Crystal, Case, Method, Remark, Segregation energy from the film's middle (negative if favorable) [eV per Al]
a free-standing (-111) film of 6 cation layers cut from monoclinic (P21/c) ZrO2, "bare, doped with 1 Al for Zr and 1 interstitial H per 44 Å² cell, dopants in the outermost cation layer", r2SCAN on r2SCAN+rVV10 geometries, the same calculation in r2SCAN+rVV10 missed its lab check, -1.222
free-standing (001) slab of monoclinic (P21/c) HfO2 with 6 cation layers, "2×1 cell, bare, doped with 1 Al for Hf and 1 interstitial H per 53 Å² cell, dopants in the outermost cation layer", r2SCAN+rVV10, this method missed its lab check, -2.276